| Compound | Space group | System | Functional | Remark | Result | experiment |
|---|---|---|---|---|---|---|
| monoclinic HgZn2SSe2 | Pm, no. 6 | neutral missing Zn atom (site 1 of 4), 24-atom host supercell | r2SCAN meta-GGA | - | calculated width of the largest electronic gap close to EF 1.022 eV; calculated energy gap between occupied and unoccupied states 0.000 eV | - |
| PrCu2Si2 | I4/mmm | - | DFT (PBEsol) | - | N(E) within ~0.2 eV of EF 1.703 states/eV per atom; spin polarization near the Fermi level 83.48 %; highest spin moment of any atom 1.826 μB | ordered moment = 2.51 μB (for Pr) |
| CaPtAl4 | P21/m | Zn substituting for Al (4-fold site), 1 in 16 | r2SCAN+SOC | - | N(E) within ~0.4 eV of EF 0.309 states/eV per atom | - |
| tetragonal CrCuAl | P4/nmm, no. 129 | Zn on the Al site, 1/8 substitution | r2SCAN meta-GGA | - | N(E) within ~0.4 eV of EF 0.407 states/eV per atom | - |
| trigonal HfPt3Se8 | P-3m1, no. 164 | - | rev-vdW-DF2 | - | N(E) within ~0.4 eV of EF 0.262 states/eV per atom | - |
| monoclinic Y2Cu2O5(100) slab | C2/m, no. 12 | 5.7-Å-thick slab | r2SCAN+D3(BJ) | - | work function Φ 5.0 eV | - |
| rhombohedral Rb3Na2AuSb2 | R-3m, no. 166 | - | DFT (PBEsol) | - | softest optical mode frequency at q = 0 (negative if unstable) 42.49 cm⁻¹ | - |
| Rb2VSe5 | C2 | (001) surface, 4.9 Å film | r2SCAN meta-GGA | not the ground state | E_vac − E_VBM 4.1 eV | - |